Calculated properties

According to optB88-vdW on rev-vdW-DF2 geometries, an ordered monolayer of the alcohol C12H26O (R-OH → RO* + ½ H2, R = dodecyl) on bare Ir(111) surface (5.24 molecules/nm², 1 per cell) (remark: not checked against measurements; noisy by about 0.05 eV) has a substrate workfunction (WF) before SAM deposition of 5.77 eV.
According to rev-vdW-DF2, an ordered monolayer of the amine C4H11N (R-NH2 → RNH2*, R = butyl) on bare tetragonal W2N(001), of the β-Mo2N type (5.46 molecules/nm², 1 per cell) (remark: not checked against measurements) has a substrate workfunction (WF) before SAM deposition of 4.23 eV.
According to optB88-vdW on rev-vdW-DF2 geometries, an ordered monolayer of the thiol C6H5F9S (R-SH → RS* + ½ H2, R = 1H,1H,2H,2H-perfluorohexyl) on bare Al(111) surface (2.42 molecules/nm², 1 per cell) (remark: not checked against measurements; noisy by about 0.05 eV) has a substrate workfunction (WF) before SAM deposition of 4.21 eV.
According to optB88-vdW on rev-vdW-DF2 geometries, an ordered monolayer of the carboxylic acid C13H23F3O2 (R-COOH → RCOO* + ½ H2, R = 12,12,12-trifluorododecyl) on bare Ni(111) surface (3.85 molecules/nm², 1 per cell) (remark: not checked against measurements; noisy by about 0.05 eV) has a substrate workfunction (WF) before SAM deposition of 5.39 eV.